Calculations on Ag3 Al1 Co1 Ti3 [C222, no. 21] with MACE-MPA-0 (machine-learned potential) (remark: doubtful: it relaxed to a cell whose proportions differ from the given one's by over 8%) yield an average volume per atom of 16.1 Å^3/atom.
Calculations on Co6 Ge6 Ti1 [P6/mmm, no. 191] (under uniaxial strain of -1.5% in the [0001] direction) with PET-OMat-S (machine-learned potential) yield an average volume per atom of 12.9 Å^3/atom.